Computed values

nickel beryllium boride (Ni2Be3B) (R-3m) | r²SCAN | volume per atom 7.8 Å^3/atom
magnesium telluride (MgTe2) (Pbca) | r2SCAN+rVV10 | formation energy from the elements -0.69 eV/atom
copper nickel gallium sulfide (Cu5NiGa2S8) (P-42m) | r2SCAN, for the best-conducting or the mean polarisation | ħω_p of the lowest plasmon (most conductive polarisation or polarisation average) 1.93 eV
LiMg2SbP (Cmcm) | rev-vdW-DF2 | formation energy from the elements -0.55 eV/atom
Ta6Nb4O7 (P4/mmm), gap: HSE06 | Meep, on PBEsol | best focus (BF) difference between two pitches on the photomask 8.5 nm | photomask dense-line image contrast 93.8 %
MgSc4N4 (I4/mmm), spin-orbit: if heavy | r²SCAN | ρph(300 K) along the best-conducting direction (r2SCAN, SOC-corrected where applicable) 37.85 μΩ cm | resistivity along the most resistive direction divided by that along the least resistive (r²SCAN, any spin-orbit correction included) 2.13 | Ziman resistivity ρe-ph at T = 77 K 1.78 μΩ cm | relative increase in electron-phonon resistivity with temperature at 300 K in r²SCAN (spin-orbit correction included, if any) 0.507 % per K | Drude relaxation time at 300 K (r2SCAN, with any spin-orbit correction) 38.2 fs | plasma frequency (r2SCAN, with any SOC correction) 1.67 eV
CoScI (F-43m) | G₀W₀@r2SCAN | G0W0 electron lifetime at 2 eV 3.2 fs | mean free path for inelastic scattering of 2 eV electrons at the G0W0 level 0.9 nm | mean free path for inelastic scattering of 5 eV electrons at the G0W0 level 0.5 nm | inelastic lifetime τ of 2 eV holes in the G0W0 approximation 7.7 fs | inelastic mean free path (IMFP) of 2 eV holes from G₀W₀ 0.9 nm
IrTe3 (P21/c), (10-2) surface | r2SCAN+rVV10 | specific surface energy 0.64 J m-2
tin tantalum sulfide (SnTaS3) (Pnma) | r²SCAN | magnetic moment 0.00 μB/atom
bismuth titanium oxide (Bi4Ti3O12) (Aea2), (131) slab | r²SCAN | specific surface energy 0.93 J m-2
CsRbZn2MnTe4 (Ima2) | r2SCAN+rVV10 | bulk modulus B 22 GPa
cubic AlAs, carriers: electrons | PBEsol, with HSE06's band energies | electron mobility along the highest-mobility axis (full matrix elements) 540 cm² V⁻¹ s⁻¹ | μ(m*_DOS/m0)^(3/2) for electrons 350 cm² V⁻¹ s⁻¹ | electron momentum relaxation time 100 fs | magnitude of the Seebeck coefficient at an electron concentration of 10¹⁸ cm⁻³ in that model 400 μV/K | percentage of n-type resistivity due to acoustic-phonon scattering, rounded to the nearest 5% 15 % | HSE06 electron DOS effective mass 0.75 m0
barium neodymium beryllium oxide (BaNd2BeO5) (I4/mcm) | r²SCAN (remark: 4f moments left out) | magnetic moment 0.00 μB/atom
VO2F (Cc) | r²SCAN | G 29 GPa | Young's modulus of elasticity 67 GPa
bismuth vanadium oxide (BiV3O9) (C222_1) | DD-r2SCANH with spin-orbit coupling | calculated Eg 4.59 eV
Zn2PbN (P63/mmc), (10-16) surface | r²SCAN | specific surface energy 0.50 J m-2